We ran HSE06 on Se on O's site in beta-Ga2O3 in C2/m (on the O site with 3 Ga neighbours at a mean 1.91 Å, net spin 1 μB at charge +3 and 0 μB at charge +2) (remark: one charge is never the lowest (negative U); such energies were too low in their lab check) and found that its vertical PL energy, conduction band electron captured by the defect at q = +3 is 2.17 eV.
We ran HSE06 on a defect pair of an O substitutional on P and a Mg substitutional on Ga (O_P–Mg_Ga) in GaP (in its lowest form at each charge) (remark: not checked against measurements) and found that its thermodynamic transition level ε(-1/-2) relative to the valence band maximum at a hydrostatic volumetric strain of -1.5% is 1.834 eV, its thermodynamic transition level ε(-1/-2) relative to the valence band maximum at a hydrostatic volumetric strain of +1.5% is 1.851 eV, its defect level (-1/-2) above E_v with -2% biaxial strain in the (001) plane, in the energetically preferred orientation is 1.679 eV, its defect level (-1/-2) above E_v with +2% biaxial strain in the (001) plane, in the energetically preferred orientation is 1.683 eV, its CTL (-1/-2) from the valence band edge at -1% strain, [110] uniaxial loading, most favourable orientation is 1.770 eV and its CTL (-1/-2) from the valence band edge at +1% strain, [110] uniaxial loading, most favourable orientation is 1.792 eV.
We ran r²SCAN+rVV10 on initially unpassivated gold (100) surface with chlorine adsorbed to an areal density of 0.7 atoms/nm² (1.34 nm² cell) and found that its number of severed backbonds in the slab cell is 0.
When Nb on Zr's site next to interstitial F in monoclinic ZrO2 in P21/c (charge -2, spin 1, about C1 symmetry, nucleus: Zr with 7 O at 2.08 to 2.25 Å, 3.51 Å from the atom with the most spin) is calculated with r²SCAN on HSE06 geometries, the spin density integrated over the atom's Voronoi cell is 0.010 electrons.
We ran ωB97M-V/C-PCM//B3LYP-D4 on acidic hydrolytic cleavage of the Ge-O bond joining GeF₃ and OSi(OH)₃ by H₃O⁺ in aqueous solution, as a cluster model of germanium silicate (3 further explicit waters, etchant at 1 mol/L, associative path) (remark: this method missed its lab check; the change with temperature is unreliable) and found that its log10 of the per-bond transition state theory rate in s⁻¹ at 80 °C in 1 M etchant is 3.6 and its log10 of the per-bond transition state theory rate in s⁻¹ at 160 °C in 1 M etchant is 3.4.
When the reaction Hf(tfac)2* + F* + Htfac(g) → Hf(tfac)3* + HF(g) (tfac = trifluoroacetylacetonate) at a top Hf atom (originally bonded to 6 F; already out on the surface, 6.3 Å from its lattice site) on fluorinated (1̄11) facet of m-HfO₂ carrying 18.3 F per square nanometre (in a rebuilt form of the surface, 1.31 nm² cell) is calculated with HSE06-D3(BJ)//r²SCAN+rVV10 (remark: not checked against measurements; a state may be metastable; crowded by its periodic images; the surface has many rebuilt forms, and lower ones may exist; the surface is metastable, as it has a lower form), the reaction energy of the ligand's uptake is 0.60 eV.
When the reaction cyclo[CH2CH2CH2CHCH2CH2CHCH]* → cod* + H* on Pt(111) (cod: 1,5-cyclooctadiene) is calculated with optB88-vdW//rev-vdW-DF2 (remark: the same calculation in rev-vdW-DF2 missed its lab check), the forward barrier E_a,fwd, referenced to the adsorbed reactant is 0.91 eV.
We ran HSE06 ΔSCF on r²SCAN+rVV10 geometries on an N atom (bonded to 2 C and Ta, and to Si of the surface; one of 2 alike) of intact adsorbed Ta(NtBu)(NEt2)3 on pristine p(2×2)-reconstructed Si(100) with buckled dimers (coverage 0.42 per nm²) (remark: its lab check passed, but had no case like this; at best metastable, as a reacted form is lower) and found that its binding energy E_b of the nitrogen 1s level with respect to the vacuum level of the surface without adsorbates (calibrated to one measured line) is 404.15 eV.
We ran rev-vdW-DF2 on Pd_6 on the α-cristobalite SiO₂(101) surface, surface F concentration 4.9 nm⁻² (lowest form found, unreacted with the surface) (remark: the same calculation in r2SCAN+rVV10 missed its lab check) and found that its energy per metal atom referenced to the bulk phase of the metal is 1.94 eV, its cohesive energy per atom of the adsorbed cluster, including its bonding to the surface, vs. free atoms (positive = bound) is 2.08 eV and its dissociation energy into adsorbed 3-atom and 3-atom clusters is 3.64 eV.
When a defect pair of a vacant O site and a N substitutional on O (Va_O–N_O) in argutite (GeO₂) (charge 0, spin 1/2, about C2v symmetry) is calculated with PBEsol on HSE06 geometries (remark: this charge is never the stable one), the combined contribution of all germanium atoms to the net spin magnetisation is 0.51 electrons, the combined contribution of all nitrogen atoms to the net spin magnetisation is 0.07 electrons and the combined contribution of all oxygen atoms to the net spin magnetisation is 0.42 electrons.
When a single adatom of Mo on Al(111) with one quarter of its top-layer sites taken by Sn is calculated with transition-state theory on r²SCAN+rVV10 (remark: not checked against measurements; a lower route may have been missed; the adatom is metastable, as it's lower once it enters or rearranges the surface; the adatom is partly embedded, or the surface buckles under it; the added element's arrangement is assumed; the prefactor is assumed, and may be tenfold off), the hopping rate per path in the easiest direction at 25 °C is 6.6e-10 s⁻¹, the hopping rate per path in the easiest direction at 100 °C is 2.2e-05 s⁻¹, the hopping rate per path in the easiest direction at 250 °C is 3.3 s⁻¹ and the hopping rate per path in the easiest direction at 400 °C is 2600 s⁻¹.
We ran r²SCAN+rVV10 on the reaction Si-H + CH3OH → Si-OCH3 + H2 of one molecule with one Si-H bond in hydrogenated amorphous silicon carbide (a-SiC:H, 42 at.% H, Si₄₀C₄₄H₆₀ cell) (at one 1.48 Å bond picked as typical, with the attacked Si bonded to 1 H and 3 C, and the leaving H to 1 Si, at the transition state) (remark: the glass is a bond-switching model) and found that its imaginary vibrational frequency with the remaining glass atoms frozen is 886 cm^-1, its distance between the attacked Si and the leaving H is 1.69 Å, its distance between the attacked Si and the O of the molecule is 1.95 Å, its r(O_mol···H_transferred) is 1.33 Å and its H–H distance between the leaving and transferred atoms is 0.91 Å.